Simulation summary

According to DFT (r2SCAN), Pt₆PdSb₂ [Immm, #71] has an average atomic basin volume of palladium from Bader analysis of 15.5 Å³, an average atomic basin volume of platinum from Bader analysis of 18.0 Å³ and an average atomic basin volume of antimony from Bader analysis of 16.6 Å³.
According to DFT (r2SCAN), ScLaSe₂ [R-3m, #166] has a colour parameter L* of 60, a CIELAB a* (+ red, − green) of 15, a colour coordinate b* of 33 and a CIELAB chroma C* of 36.
At the DFT (r2SCAN) level, NiRu4Ga5 [P4/mmm] shows a resistivity–mean free path product along the worst axis of 18.2 ×10⁻¹⁶ Ω m².
At the DFT (r2SCAN) level, AgCuSb [F-43m, #216] shows an unscreened plasma energy of the conduction electrons of 6.89 eV, a lowest plasmon energy ħω_pl of 2.01 eV, a photon-energy span of the clear window above the plasmon of 0.00 eV, a plasmonic figure of merit −ε′/ε″ at 633 nm of 0.71, a solar-weighted absorptance of an optically thick sample of 33 % and a daylight transmittance of a 10 nm film of 65 %.
At the DFT (r2SCAN) level, GaAsO₃ [Cm, #8] (remark: elastically unstable) shows a single-crystal elastic constant C46 of 8.8 GPa.
At the DFT (r2SCAN) level, Pd₄La₂Ge₃Si [P-4m2, #115] shows an interband imaginary permittivity ε″ at 0.5 eV of 67, an interband imaginary permittivity ε″ at 0.75 eV of 41, an interband imaginary permittivity ε″ at 1 eV of 27, an interband imaginary permittivity ε″ at 1.25 eV of 21, an interband imaginary permittivity ε″ at 1.5 eV of 17 and an interband imaginary permittivity ε″ at 2 eV of 11.
At the DFT (r2SCAN) level, CaWN3 [C2/m] shows a single-crystal elastic constant C46 of 12.3 GPa.
At the DFT (r2SCAN) level, PrFeGe3 [I4mm] shows a bulk modulus K of 87 GPa.
According to DFT (r2SCAN), Pt₆FeTi [P4/mmm, #123] has a shear modulus of elasticity of 106 GPa, a Young's modulus of 279 GPa, a Poisson's ratio ν of 0.32, a crystal density of 17.8 g/cm^3, an inverse volume compressibility of 254 GPa and a universal anisotropy index (5G_V/GR + KV/KR − 6) of 0.31.
According to DFT (r2SCAN), Zn₂AgCu [P4/mmm, #123] (remark: metallic, and in good metals electrons carry most of the heat) has a K/μ of 3.12, a compressional wave velocity of 4.36 km s⁻¹, a S-wave velocity VS of 2.06 km s⁻¹, an average acoustic velocity of 2.32 km s⁻¹, a θD of 287 K and a theoretical minimum κL of 0.81 W m-1 K-1.
According to r²SCAN+rVV10, Ruddlesden–Popper Cd₂Cs₃Cl₇ has an E_form of -1.95 eV atom⁻¹.
According to DFT (r2SCAN), Sr3IrN3 [P63/m] has a magnetic moment per atom of 0.13 μB/atom.
At the DFT (r2SCAN) level, Ga₂Ni₂Sr [P4/nmm, #129] shows a resistivity–mean free path product along the worst axis of 28.2 ×10⁻¹⁶ Ω m².
According to DFT (r2SCAN), GaZnAu₆ [P-1, #2] has an interband imaginary permittivity ε″ at 3 eV of 5.4 and an interband imaginary permittivity ε″ at 5 eV of 5.4.
At the DFT (r2SCAN) level, La3FeIn3Ge2 [P-62m] shows a magnetic moment per atom of 0.00 μB/atom.
At the DFT (r2SCAN) level, Na₂CmF₆ [P-3, #147] shows a calculated E_gap with SO coupling of 0.26 eV.